## InGaZnO4 quenched into the amorphous state at 3 K ps⁻¹, Zn atom (bonded to 4 O; 2.86 Å from the defect) at interstitial H (charge +1; as a hydroxyl; nearest metals Ga at 2.3 Å, Ga at 2.6 Å, In at 2.8 Å, Zn at 2.9 Å and In at 3.0 Å)
LAK on r2SCAN geometries results
remark: such values missed their lab check; a learned potential made the glass; includes a lasting rearrangement of the glass
quadrupole coupling C_Q of ⁶⁷Zn: 34.9 MHz

## amorphous In-Zn oxide (In:Zn = 1:2), Zn atom (bonded to 4 O; 3.31 Å from the defect) at an O vacancy (charge 0; the missing O was bonded to 1 In and 3 Zn; nearest metals Zn at 1.7 Å, Zn at 1.8 Å, In at 2.2 Å, Zn at 2.7 Å and In at 3.0 Å)
HSE06 on r2SCAN geometries results
remark: such values missed their lab check; a learned potential made the glass; it may ionize in a larger cell; includes a lasting rearrangement of the glass
quadrupole coupling C_Q of ⁶⁷Zn: 7.6 MHz

## a-GaZnO (Ga:Zn = 1:2), Zn atom (bonded to 4 O; 3.53 Å from the defect) at an O vacancy (charge +2; the missing O was bonded to 1 Ga and 2 Zn; nearest metals Zn at 1.7 Å, Ga at 2.6 Å, Zn at 3.1 Å, Zn at 3.2 Å and Ga at 3.3 Å)
LAK on r2SCAN geometries results
remark: such values missed their lab check; a learned potential made the glass
quadrupole coupling C_Q of ⁶⁷Zn: 27.3 MHz

## amorphous Ga-Zn oxide (Ga:Zn = 5:1), Zn atom (bonded to 5 O; 2.37 Å from the defect) at interstitial H (charge +1; as a hydroxyl; nearest metals Ga at 2.3 Å, Zn at 2.4 Å, Zn at 2.8 Å, Ga at 3.0 Å and Ga at 3.3 Å)
LAK on r2SCAN geometries results
remark: such values missed their lab check; a learned potential made the glass
quadrupole coupling C_Q of ⁶⁷Zn: -6.9 MHz